{"formula": "bare W(110)", "case": "reaction Hf(MeCp)2Me(OMe) → C14H19HfO* + H* (by C-H scission; Hf(MeCp)2Me(OMe) = methoxo(methyl)bis(methylcyclopentadienyl)hafnium) at a full inhibitor layer of butanethiol (bound by BuSH → C4H9* + S* + ½ H2; 2.7 per nm²), 1.48 nm² cell", "xc": "r2SCAN+rVV10", "net Bader charge of the reacting W atom at the TS [e]": 0.40, "net Bader charge of the reacting C atom at the TS [e]": 0.59, "net Bader charge of the reacting H atom at the TS [e]": -0.30}